First-principles data

rev-vdW-DF2 predicts that the dissociation of SiH3OC(CF3)(CHC(CF3)(O))* into hfac* and SiH3* on the Ir(111) surface (hfac: hexafluoroacetylacetonate) (remark: not checked against measurements) has a reaction energy relative to isolated adsorbed species, without coadsorbate interactions of -1.88 eV.
LDA on r2SCAN+rVV10 geometries gives a free-standing (101) film of 6 cation layers cut from tetragonal (P42/nmc) Hf0.5Zr0.5O2 (indexed on a 3.6 × 3.6 × 5.2 Å cell, Hf and Zr in alternate planes, with 2 H2O taken up on each face, doped with 1 Si for Hf per 45 Å² cell, dopants in the second cation layer at the face with the higher vacuum level before doping) (remark: the same calculation in r2SCAN+rVV10 missed its lab check) a dopant segregation energy referenced to the film's central layers (negative when segregation is favoured) of -0.275 eV per Si.
r2SCAN+rVV10 predicts that the band of the bend of NH bonded to Hf and N (mixed with the rock of CH3 bonded to N; the higher in wavenumber of 2 such; one mode per cell) at the reacting site after the step O-HfCl3* + Me2NNH2 → O-HfCl2(NHNMe2)* + HCl (earlier: HfCl4 binds at O-H and loses Cl as HCl) on α-cristobalite SiO2(101) with 4.9 single silanols per nm² (1.6 nm² cell) (remark: not checked against measurements; the product may have lower forms) has an integrated IR absorption intensity per cell, polarised along the surface normal of 1.6 km/mol.
hybrid DFT (HSE06) predicts that scandium replacing gallium paired with an interstitial fluorine atom in wurtzite GaN (charge 0, spin 1/2, about Cs symmetry, nucleus: F with 1 Sc at 1.94 Å and 1 N at 2.17 Å, part of the defect, 2.17 Å from the atom with the most spin) (remark: this charge is never the stable one; in a test radical the isotropic part was over 25% off the all-electron value) has an isotropic ¹⁹F hyperfine coupling constant of 317 MHz and an anisotropic ¹⁹F hyperfine constant b (A∥ = a + 2b) of 146 MHz.